Computed values

Within r²SCAN, Sn4AgCa5 [P4/mmm] is found to have a (ρλ)_max (worst transport axis) of 77.3 ×10⁻¹⁶ Ω m².

LiK3SiO4 [P2_1/c] was studied in r²SCAN, where its effective hole mass parallel to b equals 5.8 m_0.

Within r²SCAN, CoCa2C4 [Ibam] is found to have a magnetization M of 0.00 μB per atom.

Within r²SCAN, Nb2TiS4 [C2/m] is found to have an average Bader volume per Ti atom of 9.9 Å3, an average Bader volume per Nb atom of 13.3 Å3 and an average Bader volume per S atom of 21.7 Å3.

PtCuSbS2 [Cmc2_1] was studied in r²SCAN, where its CIE L* equals 70, its a* (CIELAB colour) equals 2, its b* coordinate in CIELAB colour space equals 3 and its colour coordinate C* (CIELAB) equals 3.

Within HSE, Cu4La3SrO10 [Pm] is found to have a calculated energy gap of 0.00 eV.

Pd3NiS4 [P4_2/m] was studied in HSE, where its calculated energy gap equals 1.05 eV.

ZnTi4C2S [P-6m2] was studied in r²SCAN, where its ΔEf equals -1.01 eV/atom.